Computed values

[r²SCAN+rVV10] (100) facet of LiF, ligand transfer F* + AlF(CH3)2 → CH3* + AlF2(CH3), which hands CH3 to a top Li atom (originally bonded to 5 F), 1.18 nm² cell: ZPVE correction to the adsorption energy before reaction = 0.06 eV, zero-point correction to ΔEr, non-interacting reactants to non-interacting products = -0.02 eV
[r²SCAN on r²SCAN+rVV10 geometries] Ru(0001), with a quarter layer of O in hcp hollows (2×2), C atom (bonded to 3 F, and to Ru of the surface) of intact adsorbed CF3, coverage 0.99 per nm²: ground-state q_Bader(C) = 1.59 e, QTAIM charge of C in the presence of the core hole, including the hole's charge = 0.87 e, Bader electrons gained by the adsorbate upon core-hole creation (overestimates the charge transfer) = 0.62
[DFT (PBEsol)] single Bi adatom at an A step (with a square microfacet) of Ir(111): relative energy of the lower-edge step site (terrace = 0) = -1.070 eV
[r²SCAN+rVV10] (La, Na) co-doped Ruddlesden-Popper Sr4Ti3O10 (2 La and 2 Na on Sr sites per 2 formula units), lowest arrangement found, stress-free, space group Pc (remark: not checked against measurements; the Ruddlesden-Popper cell can't hold tilts that may lower it; its symmetry isn't settled): effective coordination number (ECN) of sodium = 7.8, maximum sodium offset with respect to its site in the ideal structure = 0.12 Å, mean bond distance around La = 2.632 Å, shortest bond distance involving lanthanum = 2.466 Å, effective coordination number (ECN) of lanthanum = 10.2, maximum lanthanum offset with respect to its site in the ideal structure = 0.13 Å
[r2SCAN meta-GGA] a-InGaO (In:Ga = 1:5), In atom (bonded to 6 O; 3.63 Å from the defect) at interstitial H (charge -1; as H on metal; nearest metals Ga at 1.6 Å, Ga at 2.3 Å, Ga at 2.4 Å, Ga at 2.8 Å and Ga at 3.0 Å) (remark: not checked against measurements; a learned potential made the glass; usually not the lowest form at this charge; without the cell's charged background, about 0.2 eV higher per unit of positive charge; with the core hole its sign may differ): initial-state In 1s core-level binding energy shift relative to the In average in the defect-free film = -0.20 eV, initial-state In 1s core-level shift (CLS) from the same atom's binding energy in the pristine structure = -0.06 eV
[DFT-LDA] antipolar orthorhombic (Pbca) HfO2 with Mg on 6.25% of the cation sites and Ta on 12.5% of the cation sites, stress-free, one quasi-random Hf26Ta4Mg2O64 cell (remark: not checked against measurements): minimum pseudocubic lattice parameter = 4.927 Å, second-longest pseudocubic lattice parameter = 4.984 Å, maximum pseudocubic lattice parameter = 5.156 Å
[dielectric-dependent r²SCAN hybrid on r²SCAN geometries] Si [Fd-3m], Cu on Si's site at the 90° Shockley partial, Burgers vector 1/6⟨112⟩, line along ⟨110⟩, glide plane (111), core structure: glide set, with the double-period reconstruction, one defect per 15.4 Å of line (remark: the same calculation in r2SCAN missed its lab check): Eb to the dislocation (q = -1, Eb > 0 attractive) = 1.45 eV
[LAK on r²SCAN geometries] amorphous In-Ga oxide (In:Ga = 3:1), O atom (bonded to 2 In and 1 Ga; 3.07 Å from the defect) at interstitial H (charge -1; as H on metal; nearest metals In at 1.9 Å, In at 2.0 Å, Ga at 2.7 Å, In at 3.2 Å and In at 3.2 Å) (remark: such values missed their lab check; a learned potential made the glass; usually not the lowest form at this charge; includes a lasting rearrangement of the glass): ¹⁷O NMR quadrupolar coupling parameter C_Q = 5.39 MHz
[HSE06 on r²SCAN+rVV10 geometries] antipolar orthorhombic Pbca Hf0.25Zr0.75O2 with a gallium cation fraction of 12.5% and a compensating oxygen-vacancy concentration of 3.12% of O sites, stress-free, one quasi-random Zr21Hf7Ga4O62 cell (remark: not checked against measurements; the polar phase is strongly distorted): energy relative to the polar orthorhombic Pca2_1 phase = 31.5 meV per formula unit
[binary-encounter-Bethe (BEB) theory on Hartree-Fock orbitals with an ωB97M-V threshold] gaseous Bi(OtBu)3, name: tris(tert-butoxo)bismuth (remark: this method missed its lab check): total electron ionization (EI) cross-section maximum = 39.3 Å²
[r²SCAN+rVV10] α-cristobalite SiO2(101) with 4.9 single silanols per nm², band of the bend of OH bonded to Si (mixed with the Si-O stretch of OH bonded to Si; one mode per cell) at the reacting site after the step O-MoCl3(OH)* + H2O → O-MoCl2(OH)2* + HCl (earlier: MoCl5 binds at O-H and loses Cl as HCl, then H2O replaces the grafted group's Cl with OH, releasing HCl), 1.6 nm² cell (remark: not checked against measurements; the product may have lower forms): infrared intensity I⊥ (per cell, field perpendicular to the surface plane) = 2.5 km/mol
[r²SCAN molecular dynamics] hydroxylated monoclinic HfO2(-111), with 2.3 terminal OH, 2.3 bridging OH and 2.3 H2O per nm², recoil ejection of Hf from the surface, kick along the outward normal to the Hf atom, which has 6 Hf-O bonds to the surface and lies 2.31 Å below the highest atom, 1.31 nm² cell at 0 K, one trajectory after a recoil of 20.85 eV, the departing fragment being the kicked atoms with any ligands that hung on them, less any that have broken away (remark: may be off, as the trajectory didn't conserve energy well): normal kinetic energy of the departing fragment at 11.8 fs = 18.56 eV, normal kinetic energy of the departing fragment at 23.8 fs = 14.55 eV, normal kinetic energy of the departing fragment at 35.8 fs = 11.02 eV, normal kinetic energy of the departing fragment at 52.3 fs = 7.68 eV, normal kinetic energy of the departing fragment at 70.3 fs = 5.83 eV, normal kinetic energy of the departing fragment at 94.3 fs = 3.06 eV
[r²SCAN+rVV10] (0001)-oriented α-Al2O3 with a hydroxylated surface (15.3 bridging OH sites/nm²), band of the bend of OH bonded to two Al and Hf (the lower in wavenumber of 2 such; 2 modes per cell) at the reacting site after the step O-H* + HfBr4 → O-HfBr3* + HBr, 1.4 nm² cell (remark: such values missed their lab check in r2SCAN+rVV10; the product may have lower forms): lowest harmonic normal-mode frequency within the band = 847 cm^-1, position of the band's highest-lying mode in the harmonic approximation = 879 cm^-1, harmonic infrared absorption frequency for surface-normal polarisation = 849 cm^-1, harmonic vibrational wavenumber for polarisation in the surface plane = 869 cm^-1
[LAK on r²SCAN geometries] amorphous indium gallium zinc oxide with an atomic ratio of In:Ga:Zn = 1:3:6, O atom (neighbours Zn at 1.95 Å (which has 4 O), Zn at 2.00 Å (4 O), Zn at 2.11 Å (4 O), In at 2.52 Å (4 O); 4.33 Å from the defect) at an O vacancy holding one H (charge 0; as H on metal; the missing O was bonded to 1 In, 1 Ga and 2 Zn; nearest metals Ga at 1.9 Å, Zn at 2.0 Å, Zn at 2.3 Å, In at 2.8 Å and Ga at 3.6 Å) (remark: a learned potential made the glass; it may ionize in a larger cell; this form is never the stable one in HSE06): s-like net spin within the atom's PAW radius = 0.016 electrons, α minus β p-electron population in the atom's PAW sphere = 0.079 electrons
[HSE06 hybrid DFT] 4H-SiC, Si–Sc defect pair (SiC–ScSi), in its lowest form at each charge (remark: its two charges lie on unlike sites or axes; not checked against measurements): CTL (+3/+1) referenced to the valence band edge, -2% in-plane biaxial strain on (001) = 1.124 eV, CTL (+3/+1) from the valence band edge at -1% strain, [100] uniaxial loading, most favourable orientation = 0.932 eV
[ωB97M-V//ωB97X-D3(BJ)] product complex of the gas-phase ligand exchange Co(Me-amd)2 + Al(CH3)3 → Co(Me-amd)(CH3) + Al(Me-amd)(CH3)2, quartet; Me-amd: N,N'-dimethylacetamidinate (remark: not checked against measurements): H_rel (298 K, separated reactants as zero) = -169.8 kJ/mol
[RPBE on r²SCAN geometries] Ta [P42/mnm], Be on Ta's site, the lowest of the inequivalent sites (remark: not checked against measurements): solution energy of Be relative to bulk Be = 0.45 eV
[r²SCAN on HSE06 geometries] monoclinic ZrO2 [P21/c], Cl on O's site next to N on O's site, charge -1, spin 1/2, on the O site with 4 Zr at a mean 2.21 Å and the O site with 3 Zr at a mean 2.09 Å, about C1 symmetry, nucleus: Zr with 7 O at 2.06 to 2.28 Å, 3.11 Å from the atom with the most spin (remark: not checked against measurements): CQ(⁹¹Zr) = -7.63 MHz
[r2SCAN meta-GGA] rhombohedral AlF3, Ar in an interstitial position (Ar_i) (remark: the spin is unsure; a lower state may be missing): number of unpaired electrons (q = +1) = 1, number of unpaired electrons (q = 0) = 0.0, local magnetic moment on the Ar atom in charge state +1, within its PAW sphere = 0.41 μB
[HISS] Ga_As near the Al2O3/In0.5Ga0.5As(001) heterointerface on the cation-terminated face, 2.6 Å into the In0.5Ga0.5As from interface 1, the upper cation-terminated (001) face of In0.5Ga0.5As against Al2O3, at a site bonded to 2 Ga + 2 In (remark: one site in one model; one charge is only metastable; includes a wider rearrangement of the stack; not converged with the cell's size; its depth differs with its charge; the same calculation in HSE06 missed its lab check): +1/0 CTL relative to the In0.5Ga0.5As VBM = -0.22 eV
[DFT (PBEsol)] Mo2C [Pbcn], ζ-Fe2N-type structure, axes a < c < b, in shear on (100) along [001], other stresses relaxed: shear stress based on instantaneous area at a shear strain γ of 1.4% = 2.57 GPa, shear stress based on instantaneous area at a shear strain γ of 3.5% = 6.36 GPa, shear stress based on instantaneous area at a shear strain γ of 7% = 12.3 GPa, shear stress based on instantaneous area at a shear strain γ of 10.5% = 17.3 GPa, shear stress based on instantaneous area at a shear strain γ of 14% = 21.0 GPa, shear stress based on instantaneous area at a shear strain γ of 15.8% = 22.1 GPa
[DFT (PBEsol)] zinc-blende ZnS(110), with one H2S for each top Zn, a third of them split into SH and H, band of the torsion of SH2 bonded to Zn (one mode per cell) at the reacting site before the step S-H* + HfCl4 → S-HfCl3* + HCl, 1.2 nm² cell (remark: not checked against measurements; rough, from few k-points): IR intensity per cell summed over both in-plane directions = 130 km/mol
[r²SCAN+rVV10] isolated Zr adatom at the B-type step (triangular microfacet) on Rh(111) (remark: this method missed its lab check on metal adatoms; the slab's magnetism may be an artefact): atomic adsorption energy at the ascending step edge, relative to the free atom (negative if bound) = -8.306 eV
[HSE06//r²SCAN+rVV10] GaN(10-10) passivated by one NH2 on each outermost Ga and one H on each outermost N, after replacing 4.1 NH2 per nm² by F, reaction NH2(surface) + HF(g) → F(surface) + NH3(g), 0.99 nm² cell (remark: not checked against measurements): mean reaction energy between zero coverage and this coverage = -0.89 eV, mean ΔE_rxn from 2.0 nm⁻² up to this coverage = -0.78 eV